DFT results

At the r²SCAN+rVV10 level, the reaction OH* + Hthd → thd* + H2O (Hthd = 2,2,6,6-tetramethyl-3,5-heptanedione (enol)) on amorphous SiO$_2$ film surface with an areal OH density of 4.1/nm² (1.45 nm² surface unit cell) (remark: this method missed its lab check on barriers; one patch of a glass that a learned potential made; the slab has a lower form) shows an activation barrier (from the adsorbed state) of 1.20 eV and a transition-state energy (relative to the separated reactants) of -0.06 eV.
According to r²SCAN+rVV10, the reaction PH3(g) + H* → PH2* + H2(g) (exchange with a surface group; the two bonds swap partners) at a surface Si atom at a step's edge on hydrogen-covered silicon (001)-2×1 surface containing nonrebonded SB steps (surface cell area 4.73 nm²) (remark: not checked against measurements) has an activation barrier (from the adsorbed state) of 2.19 eV, a transition-state energy (relative to the separated reactants) of 1.98 eV, a reverse barrier (from the adsorbed products) of 2.11 eV and an overall barrier (largest rise from any state to a later one, desorption included) of 2.19 eV.